Cs2ZrBr5Cl in Cm by WC (remark: doubtful: it includes the strain energy of another functional's geometry) -> mixing energy relative to Cs2ZrCl6 and Cs2ZrBr6 in the P-3m1 structure 1.512 meV/atom
Cs2ZrBrCl5 in Cm by WC (remark: doubtful: it includes the strain energy of another functional's geometry) -> mixing energy relative to Cs2ZrCl6 and Cs2ZrBr6 in the P-3m1 structure 2.087 meV/atom